Crystal  Symmetry  Method  Heat of formation [eV per atom]
Mo6Co6C  Fd-3m  r²SCAN  0.00
lithium iron sulfide LiFeS$_2$  R3  r²SCAN  -0.85